When Sr<sub>6</sub>Sn<sub>2</sub>NS (Fm-3m) is calculated with r2SCAN+rVV10, the states at the Fermi level per eV per atom of its element (Sr 4d) is 0.38, the states at the Fermi level per eV per atom of its element (Sn 5s) is 0.006, the states at the Fermi level per eV per atom of its element (Sn 5p) is 1.71, the states at the Fermi level per eV per atom of its element (N 2p) is 0.041 and the states at the Fermi level per eV per atom of its element (S 3p) is 0.034. When Ta<sub>8</sub>Nb<sub>3</sub> (C2/m) is calculated with r2SCAN, the states at the Fermi level per eV per atom of its element (Ta 5d) is 1.04 and the states at the Fermi level per eV per atom of its element (Nb 4d) is 1.10. When La<sub>3</sub>Pd<sub>8</sub>Cu (R3m) is calculated with r2SCAN, the states at the Fermi level per eV per atom of its element (La 5d) is 0.43, the states at the Fermi level per eV per atom of its element (La 4f) is 0.039, the states at the Fermi level per eV per atom of its element (Pd 4d) is 0.13 and the states at the Fermi level per eV per atom of its element (Cu 3d) is 0.042. When Sr<sub>8</sub>TlIn<sub>2</sub> (C2/m) is calculated with r2SCAN, the states at the Fermi level per eV per atom of its element (Sr 4d) is 0.28, the states at the Fermi level per eV per atom of its element (Tl 6s) is 0.008, the states at the Fermi level per eV per atom of its element (Tl 6p) is 0.21, the states at the Fermi level per eV per atom of its element (In 5s) is 0.008 and the states at the Fermi level per eV per atom of its element (In 5p) is 0.16. When Pd<sub>2</sub>NiSi (Cmcm) is calculated with r2SCAN, the states at the Fermi level per eV per atom of its element (Pd 4d) is 0.21, the states at the Fermi level per eV per atom of its element (Ni 3d) is 0.69 and the states at the Fermi level per eV per atom of its element (Si 3p) is 0.29. We ran r2SCAN on InTa4S8 (P63/mmc) and found that its states at the Fermi level per eV per atom of its element (In 5s) is 0.023, its states at the Fermi level per eV per atom of its element (In 5p) is 0.035, its states at the Fermi level per eV per atom of its element (Ta 5d) is 0.92 and its states at the Fermi level per eV per atom of its element (S 3p) is 0.13. When Au<sub>8</sub>In<sub>2</sub>Sb (C2/m) is calculated with r2SCAN, the states at the Fermi level per eV per atom of its element (Au 5d) is 0.078, the states at the Fermi level per eV per atom of its element (In 5s) is 0.097, the states at the Fermi level per eV per atom of its element (In 5p) is 0.35, the states at the Fermi level per eV per atom of its element (Sb 5s) is 0.031 and the states at the Fermi level per eV per atom of its element (Sb 5p) is 0.56. When Ca2PdCu3Ga4 (P-4m2) is calculated with r2SCAN, the states at the Fermi level per eV per atom of its element (Ca 3d) is 0.42, the states at the Fermi level per eV per atom of its element (Pd 4d) is 0.25, the states at the Fermi level per eV per atom of its element (Cu 3d) is 0.11, the states at the Fermi level per eV per atom of its element (Ga 4s) is 0.045 and the states at the Fermi level per eV per atom of its element (Ga 4p) is 0.56. We ran r2SCAN on Hf<sub>2</sub>Pd<sub>5</sub>Pt (Pbam) and found that its states at the Fermi level per eV per atom of its element (Hf 5d) is 0.099, its states at the Fermi level per eV per atom of its element (Pd 4d) is 0.028 and its states at the Fermi level per eV per atom of its element (Pt 5d) is 0.026. When Sc3NiIn5 (P-62m) is calculated with r2SCAN, the states at the Fermi level per eV per atom of its element (Sc 3d) is 0.66, the states at the Fermi level per eV per atom of its element (Ni 3d) is 0.19, the states at the Fermi level per eV per atom of its element (In 5s) is 0.020 and the states at the Fermi level per eV per atom of its element (In 5p) is 0.16. When Nb<sub>6</sub>RhPd (Pm-3) is calculated with r2SCAN, the states at the Fermi level per eV per atom of its element (Nb 4d) is 0.85, the states at the Fermi level per eV per atom of its element (Rh 4d) is 0.43 and the states at the Fermi level per eV per atom of its element (Pd 4d) is 0.60. When SrAu<sub>4</sub>Ge<sub>2</sub> (C2/m) is calculated with r2SCAN, the states at the Fermi level per eV per atom of its element (Sr 4d) is 0.21, the states at the Fermi level per eV per atom of its element (Au 5d) is 0.050, the states at the Fermi level per eV per atom of its element (Ge 4s) is 0.043 and the states at the Fermi level per eV per atom of its element (Ge 4p) is 0.26. We ran r2SCAN+rVV10 on Tl<sub>3</sub>U<sub>3</sub>NpS<sub>8</sub> (R-3m) and found that its states at the Fermi level per eV per atom of its element (Tl 6s) is 0.00, its states at the Fermi level per eV per atom of its element (Tl 6p) is 0.025, its states at the Fermi level per eV per atom of its element (U 6d) is 0.12, its states at the Fermi level per eV per atom of its element (U 5f) is 0.78, its states at the Fermi level per eV per atom of its element (Np 6d) is 0.10 and its states at the Fermi level per eV per atom of its element (Np 5f) is 0.099. When KRh<sub>2</sub>P<sub>2</sub> (I4/mmm) is calculated with r2SCAN, the states at the Fermi level per eV per atom of its element (Rh 4d) is 0.30 and the states at the Fermi level per eV per atom of its element (P 3p) is 0.30. We ran r2SCAN on Sr<sub>2</sub>Ag<sub>4</sub>In<sub>3</sub> (Cmce) and found that its states at the Fermi level per eV per atom of its element (Sr 4d) is 0.44, its states at the Fermi level per eV per atom of its element (Ag 4d) is 0.050, its states at the Fermi level per eV per atom of its element (In 5s) is 0.060 and its states at the Fermi level per eV per atom of its element (In 5p) is 0.59. We ran r2SCAN on SrMgRhCu (R3m) and found that its states at the Fermi level per eV per atom of its element (Sr 4d) is 0.43, its states at the Fermi level per eV per atom of its element (Rh 4d) is 0.54 and its states at the Fermi level per eV per atom of its element (Cu 3d) is 0.089.